Computed values

DFT-PBEsol run on Al6Cu4AuPd [I4/mmm, No. 139] (remark: doubtful: the cell and its end members may not have kept one structure) finished: ΔH_mix relative to PdCu2Al3 (P4/mmm) and AuCu2Al3 (P4/mmm) = 3.947 meV per atom